Simulation summary

When the (3 1 -3) surface plane of η2-CuAl in C2/m, monoclinic is calculated with r2SCAN+rVV10, the specific surface energy is 1.62 J/m².
We ran r2SCAN on the (2 0 1) surface plane of NiBeP in Pnma, orthorhombic (no spin) (remark: perhaps lowered by a distortion) and found that its specific surface energy is 0.86 J/m².
When the (0 1 0) surface plane of Cu2HgSnSe3S in Cm, monoclinic is calculated with r2SCAN, the specific surface energy is 0.40 J/m².
We ran r2SCAN+rVV10 on the (01-13) surface plane of Mg2In2S5 in P3m1, trigonal and found that its specific surface energy is 0.53 J/m².
When the (114) surface of Cu7AuIn8Te16 in I-4 is calculated with r2SCAN, the specific surface energy is 0.36 J/m².
When the (0 1 0) surface plane of wolframite-type indium vanadate in P2/c, monoclinic is calculated with r2SCAN+rVV10, the specific surface energy is 0.88 J/m².
We ran r2SCAN+rVV10 on the (2 1 0) surface plane of Th3TlC in Pm-3m, cubic and found that its specific surface energy is 1.50 J/m².
We ran r2SCAN on the (1 1 2) surface plane of Zr3Bi in I-4, tetragonal and found that its specific surface energy is 1.39 J/m².
When the (0 0 1) surface plane of BaY2O2 in I4/mmm, tetragonal is calculated with r2SCAN+rVV10, the specific surface energy is 0.75 J/m².
When the (3 1 1) surface plane of Ti2CuSi2 in C2/m, monoclinic is calculated with r2SCAN, the specific surface energy is 1.95 J/m².
We ran r2SCAN+rVV10 on the (21-31) surface plane of YMgGa in P-62m, hexagonal and found that its specific surface energy is 1.43 J/m².
When the (1 1 0) surface plane of Ga2TeS2 in I41md, tetragonal is calculated with r2SCAN, the specific surface energy is 0.51 J/m².
When the (1 1 0) surface plane of BaMgSn2 in Pnma, orthorhombic is calculated with r2SCAN (remark: perhaps lowered by a distortion), the specific surface energy is 0.53 J/m².
When the (120) surface of CuMg2AlSe4 in Pmn21 is calculated with r2SCAN+rVV10, the specific surface energy is 0.56 J/m².
When the (101) surface of LiGa2AsSe2 in I-4m2 is calculated with r2SCAN+rVV10 (remark: may be polar), the specific surface energy is 0.74 J/m².
When the (2 1 1) surface plane of Pd2AgAl in Fm-3m, cubic is calculated with r2SCAN, the specific surface energy is 1.41 J/m².
We ran r2SCAN on the (111) surface of V3Cr3C in Fd-3m (no spin) and found that its specific surface energy is 2.97 J/m².
When the (1 1 1) surface plane of MgZr2Be2 in P4/mbm, tetragonal is calculated with r2SCAN, the specific surface energy is 1.96 J/m².
When the (1 1 -2) surface plane of double perovskite Ca2MgTeO6 is calculated with r2SCAN+rVV10, the specific surface energy is 1.66 J/m².
When the (1 1 0) surface plane of GeSi26C27 in F-43m, cubic is calculated with r2SCAN, the specific surface energy is 3.19 J/m².
We ran r2SCAN on the (11-20) surface of Ca3MoO6 in R-3 (remark: may be polar) and found that its specific surface energy is 1.81 J/m².
We ran r2SCAN on the (1 0 2) surface plane of Rh2CdGa in P4/mmm, tetragonal and found that its specific surface energy is 1.64 J/m².
When the (1 1 0) surface plane of LaIr4In6 in I-42m, tetragonal is calculated with r2SCAN, the specific surface energy is 1.03 J/m².
When the (10-10) surface of Zr5InPb3 in P63/mcm is calculated with r2SCAN, the specific surface energy is 1.24 J/m².